With GGA-PBE, we obtain for Y2NiSiO6 (space group P4/mmm) a V/N of 10.4 Å3/atom.
With GGA-PBEsol, we obtain for Sn2Ge5Si (space group R3m) (biaxial ε∥ = -3%, (0001) plane) a near-Fermi-level density of states (DOS, window half-width ≈ 0.2 eV) of 0.223 states/eV per atom.
Calculations on LiBSiSe4 (space group I-4) with GGA-PBEsol (remark: without LO-TO splitting) yield an ω_max(Γ) of 592 cm-1.
Calculations on Ta2MoSi6 (space group Immm) with PET-OMat-S (machine-learned potential) yield a bulk modulus of 184 GPa.
With GGA-PBE, we obtain for Y2InGaO6 (space group P-6m2) an orientationally averaged effective hole mass (harmonic average) of 1.211 m_e.
Calculations on Ta4MoS8 (space group P-3m1) (+2.25% uniaxial strain along [0001]) with PBE+D3(BJ) yield a near-Fermi-level density of states (DOS, window half-width ≈ 0.4 eV) of 0.487 states/eV per atom, a strain energy per atom of 1.632 meV atom⁻¹ and an axial stress under uniaxial loading (tensile positive) of 1.388 GPa.
Calculations on PtNi5 (space group Pmmm) (under uniaxial strain of -2% in the [001] direction) with MEAM (force field) yield a V/N of 11.6 Å3/atom.
With GGA-PBEsol, we obtain for RhCo (space group P4/mmm) (remark: doubtful: a missing or small moment may come from starting with too little spin, or none) a near-Fermi-level density of states (DOS, window half-width ≈ 0.4 eV) of 1.735 states/eV per atom.
With PET-OMAD-S (machine-learned potential), we obtain for TiSnS4 (space group Imma) a Voigt–Reuss–Hill shear modulus of 26.48 GPa and a Young's modulus (Voigt–Reuss–Hill average) of 65.51 GPa.
Calculations on NaGaTe2 (space group I4/mcm) with DFT-LDA (remark: doubtful) yield a Voigt–Reuss–Hill shear modulus of 9.41 GPa, a Young's modulus (Voigt–Reuss–Hill average) of 25.45 GPa, an elastic tensor component C11 of 34.34 GPa, an elastic tensor component C12 of 31.98 GPa, an elastic tensor component C13 of 12.30 GPa and an elastic tensor component C33 of 80.94 GPa.
Calculations on WSiC2 (space group P3m1) with GGA-PBEsol yield an E_form of 0.23 eV atom⁻¹.
With optB88-vdW, we obtain for Ni4TiZrSi4 (space group Cmmm) a near-Fermi-level density of states (DOS, window half-width ≈ 0.2 eV) of 0.685 states/eV per atom.
Calculations on beta-GaSe (biaxial ε∥ = +2.4%, (0001) plane) with PET-MAD-S 1.6+D3(BJ) (machine-learned potential) yield a strain energy per atom of 9.950 meV atom⁻¹ and a mean in-plane stress σ∥ (positive = tensile) of 2.591 GPa.
With SCAN, we obtain for W4S5Se3 (space group Pm) (ordered, space group Pm, 55% unlike pairs) (remark: doubtful: it includes the strain energy of another functional's geometry) a relative energy vs. the Pm ordering with 35% heteroatomic pairs of -7.184 meV atom⁻¹.
Calculations on AlBNAs (space group P-6m2) with PET-OMAD-S+D3(BJ) (machine-learned potential) (remark: without LO-TO splitting) yield an ω_max(Γ) of 950 cm-1.
Calculations on K2As2SnS6 (space group P-3) with GGA-PBE yield an ε(0) of 12.3.